Calculated properties

Task: estimate the DD-RSH-CAM result for Ce on Al's site in YAl3N4 in Cm (an ordered alloy, on the 2a site with 4 N neighbours at a mean 1.96 Å).
Answer: nearest-neighbour distance dNN of Ce (neighbour: N), charge +1 2.16 angstrom, cerium displacement from the lattice site in the +1 charge state 0.07 angstrom, nearest-neighbour distance dNN of Ce (neighbour: N), charge 0 2.30 angstrom, cerium displacement from the lattice site in the 0 charge state 0.06 angstrom, nearest-neighbour distance dNN of Ce (neighbour: N), charge -3 2.30 angstrom and cerium displacement from the lattice site in the -3 charge state 0.17 angstrom

Task: estimate the HSE06 result for Ce on B's site in Al7BN8 in Cm (an ordered alloy).
Answer: nearest-neighbour distance dNN of Ce (neighbour: N), charge +1 2.18 angstrom, cerium displacement from the lattice site in the +1 charge state 0.16 angstrom, nearest-neighbour distance dNN of Ce (neighbour: N), charge 0 2.28 angstrom, cerium displacement from the lattice site in the 0 charge state 0.13 angstrom, nearest-neighbour distance dNN of Ce (neighbour: N), charge -2 2.26 angstrom and cerium displacement from the lattice site in the -2 charge state 0.10 angstrom